DFT results

## SiHCl3* dissociation to SiHCl2* + Cl* at the (111) surface of rhodium
harmonic transition-state theory on RPBE//rev-vdW-DF2 results
remark: it probably has a faster way to split; the reactant is unbound in this method, so this means little
log10 of the rate constant of the forward reaction in s⁻¹ at 200 °C: 5.4
log10 of the rate constant of the forward reaction in s⁻¹ at 300 °C: 6.6
log10 of the rate constant of the forward reaction in s⁻¹ at 400 °C: 7.4

## an isolated pair of neutral Na and W atoms, lowest electronic state found, relative to the separate atoms
scalar-relativistic ωB97M-V results
remark: not checked against measurements; lacks spin-orbit coupling, which matters here
pair interaction energy at an interatomic distance of 2.6 Å: -1.077 eV

## surface reaction CH3CH2OH* + F* ⟶ CH3CH2O* + HF* on the Ru(0001) slab
RPBE//rev-vdW-DF2 results
remark: not checked against measurements
ΔE_r (each adsorbed species calculated separately): 0.03 eV

## TiPdGe (space group No. 62), r2SCAN structure, axes b < a < c
HSE06 hybrid DFT results
remark: its Fermi surface is small, so slight doping could change this greatly; this method found a gap on its coarse mesh, which may be false
ballistic-limit conductance per cross-sectional area, current crossing the (001) plane: 0.0301 ×10¹⁵ S/m²
ballistic-limit conductance per cross-sectional area, current crossing the (100) plane: 0.0240 ×10¹⁵ S/m²
ballistic-limit conductance per cross-sectional area, current crossing the (010) plane: 0.0387 ×10¹⁵ S/m²
ballistic-limit conductance per cross-sectional area, current crossing the (110) plane: 0.0358 ×10¹⁵ S/m²
ballistic-limit conductance per cross-sectional area, current crossing the (101) plane: 0.0264 ×10¹⁵ S/m²
ballistic-limit conductance per cross-sectional area, current crossing the (011) plane: 0.0373 ×10¹⁵ S/m²

## perovskite-phase SrTiO3, (110) film clamped to the lattice of SrVO3, space group Imma, pseudocubic axes a ≤ b
DFT-LDA results
remark: the same calculation in PBEsol on the r2SCAN+rVV10 structure missed its lab check
clamped-ion permittivity ε_∞,a: 6.38
electronic dielectric constant ε_∞ along b: 6.38
ε_∞ along c: 6.33

## Na–Te pair (neutral atoms, isolated), lowest electronic state found, head-on collision, by centre-of-mass energy
scalar-relativistic r²SCAN results
remark: not checked against measurements
r_min(E = 1 eV): 2.000 Å
r_min(E = 3 eV): 1.849 Å
r_min(E = 10 eV): 1.576 Å
r_min(E = 30 eV): 1.282 Å
r_min(E = 100 eV): 0.996 Å
r_min(E = 300 eV): 0.761 Å

## low-density a-InGaZnO4 (ρ = 5.53 g/cm³), O atom (bonded to 1 In, 1 Ga and 1 Zn at 1.83 to 2.10 Å), defect-free, quenched sample 6
LAK on r²SCAN geometries results
remark: such values missed their lab check; a learned potential made the glass
¹⁷O quadrupole coupling constant (C_Q): 4.68 MHz

## magnesium and niobium co-doped zinc blende GaN, 16.7 at.% Mg and 8.33 at.% Nb on the cation sublattice, stress-free, one quasi-random Ga36Mg8Nb4N48 cell
r²SCAN+rVV10 results
average Bader charge of Ga: 1.63 e
average Bader charge of Nb: 2.34 e
average Bader charge of Mg: 1.69 e
average Bader charge of N: -1.70 e

## bare RuAl(110) surface, F atom (bonded to Al and Ru of the surface) of adsorbed atomic F, coverage 1.00 per nm²
r²SCAN on r²SCAN+rVV10 geometries results
ground-state q_Bader(F): -0.84 e
atoms-in-molecules (AIM) charge on F with the core vacancy present and its charge counted: -0.12 e
increase in the adsorbate's Bader electron population with the core hole (an overestimate of the charge transfer): 0.28

## dissociative electron attachment to gas-phase SiCl2(SH) producing SiCl2⁻ and SH
r²SCAN-D4//ωB97X-D3(BJ) results
remark: not checked against measurements
thermodynamic threshold energy at 0 K: 0.92 eV

## the gas-phase dissociative ionization e⁻ + CF2Cl → CFCl⁺ + F + 2 e⁻
B2GP-PLYP-D3(BJ)//ωB97X-D3(BJ) results
remark: not checked against measurements
thermodynamic threshold energy at 0 K: 13.99 eV

## SiC (silicon carbide) (space group No. 216), P_Si at the (111) extrinsic stacking fault, charge +1
HSE06 on r²SCAN geometries results
remark: not checked against measurements
dopant segregation energy at the site closest to the fault plane, taken from the side of the polar fault with the lower dopant energy, negative values meaning segregation is favored: 0.158 eV
dopant segregation energy at the most favorable site near the fault, taken from the side of the polar fault with the lower dopant energy, negative values meaning segregation is favored: 0.024 eV

## m-hafnium oxide, oxygen vacancy, charge +1, spin 1/2, on the O site with 3 Hf at a mean 2.08 Å, about C1 symmetry, nucleus: Hf with 6 O at 2.03 to 2.22 Å, with the most spin
r²SCAN on HSE06 geometries results
Voronoi spin population of the atom: 0.256 electrons

## gas-phase dissociative ionization e⁻ + ZrCl4(NCMe) → ZrCl4⁺ + MeCN + 2 e⁻, NCMe: acetonitrile
B2GP-PLYP-D3(BJ)//ωB97X-D3(BJ) results
remark: not checked against measurements
thermodynamic threshold energy at 0 K: 12.07 eV

## MgO (space group Fm-3m), P on O's site, charge 0, spin 1/2, about D3d symmetry, nucleus: Mg with 6 O at 2.09 to 2.12 Å, 3.61 Å from the atom with the most spin, mean of 2 alike
HSE06 hybrid DFT results
remark: the isotropic part lacks core polarization
isotropic part of the ²⁵Mg hyperfine tensor: 0.48 MHz
anisotropic ²⁵Mg hyperfine coupling constant b (A∥ = a + 2b): -0.09 MHz

## CoSi2(111) without adsorbates, its outer trilayer consisting of one Co plane between two Si planes, F atom (bonded to C; one of 3 alike) of intact adsorbed CF3COOH, coverage 0.91 per nm²
r²SCAN ΔSCF on r²SCAN+rVV10 geometries results
remark: not checked against measurements; at best metastable, as a reacted form is lower
F 1s core-level shift (CLS) from F bound to C in gas-phase CF3COOH after conversion to the vacuum scale by adding the adsorbate-free surface's work function: -1.42 eV
F 1s XPS shift due to initial-state effects, relative to C-bound F in CF3COOH vapor, after adding the work function of the surface without adsorbate: 0.41 eV
final-state contribution to the F 1s core-level shift relative to F bonded to C in gas-phase CF3COOH, with the work function of the adsorbate-free surface added: -1.83 eV

## isolated Ni adatom on the clean, Ti-terminated TiN(111) surface
rev-vdW-DF2 results
remark: the same calculation in r2SCAN+rVV10 missed its lab check on metal adatoms; the program warned about an electronic state
energy of adsorption from the free atom (negative for stable adsorption): -4.839 eV

## amorphous indium gallium zinc oxide with an atomic ratio of In:Ga:Zn = 1:1:2, O atom (bonded to 1 Ga and 2 Zn; to 1 In, 1 Ga and 2 Zn without the defect; 2.75 Å from the defect) at interstitial H (charge -1; as H on metal; nearest metals Zn at 1.7 Å, In at 1.9 Å, Zn at 2.7 Å, Ga at 2.9 Å and Zn at 3.4 Å)
r2SCAN meta-GGA results
remark: such values missed their lab check; a learned potential made the glass; usually not the lowest form at this charge; includes a lasting rearrangement of the glass
¹⁷O quadrupole coupling constant (C_Q): -2.88 MHz
electric-field-gradient (EFG) asymmetry η: 0.32

## the reaction CH2NH* → CH2* + NH* on Si-terminated C49-TiSi2(021) (axes a < c < b)
optB88-vdW//rev-vdW-DF2 results
remark: not checked against measurements; the surface itself rearranges
ΔE_r (each adsorbed species calculated separately): -0.81 eV

## Ge dangling bond with mixed back-bonding (two Si, one Ge) near SiO2-covered relaxed Si0.75Ge0.25(001), 1.4 Å into the Si0.75Ge0.25 from interface 1, total charge 0, reaction: Ge• + H2 → Ge-H + H
HSE06 + transition-state theory with a kT/h prefactor results
remark: one path at one site in one model; the released atom ends up bonded, not free; an end point may not be fully relaxed; this method missed its lab check
log10 k_r (s⁻¹, ZPE-corrected, T = 125 °C): 3.7
log10 k_r (s⁻¹, ZPE-corrected, T = 400 °C): 7.7

## OH on Ir(111) with one fcc-hollow O per four surface Ir atoms in a (2×2) arrangement, coverage 0.98 per nm², intact
vdW-DF2 results
remark: not checked against measurements
electronic adsorption energy ΔE_ads, exothermic negative: -2.53 eV

## tetragonal (P42/nmc) HfO2 co-doped with 6.25 at.% Y and 6.25 at.% Ta (cation basis), stress-free, one quasi-random Hf28Y2Ta2O64 cell
HSE06 hybrid DFT results
remark: the same calculation in r2SCAN+rVV10 missed its lab check; the tetragonal cell is distorted, and is tetragonal only on average; functionals disagree widely
average low-frequency dielectric constant at constant strain: 41.8
lowest principal clamped static permittivity ε^S: 20.0
intermediate principal value of the clamped static dielectric tensor: 48.9
largest principal static relative permittivity ε^S: 56.4

## amorphous oxide of Ga and Zn in the atomic ratio 5:1, O atom (bonded to 3 Ga at 1.84 to 1.96 Å) (the lower in coupling of 2 such), defect-free, quenched sample 2
LAK on r²SCAN geometries results
remark: such values missed their lab check; a learned potential made the glass
¹⁷O quadrupole coupling constant (C_Q): 4.42 MHz

## W(C2H5)F4 adsorbed on the W(110) surface
optB88-vdW//rev-vdW-DF2 results
remark: the same calculation in rev-vdW-DF2 missed its lab check; some starts fell apart, so it may be short-lived
E_form using solid W and CH4, HF and H2 gases as references: -3.28 eV